Within RPBE, a single Cu adatom on fcc Co(111) is found to have a nearest Co neighbor distance in the transition-state geometry of the most favorable hop of 2.37 Å, a transition-state height above the clean surface's topmost atom, for the lowest-barrier hop of 1.95 Å, a Bader charge in the transition state (TS) of the easiest hop of 0.01 e and a magnitude of the Hirshfeld atomic spin population N↑ − N↓ of the adatom at the easiest hop's saddle point of 0.06 μ_B.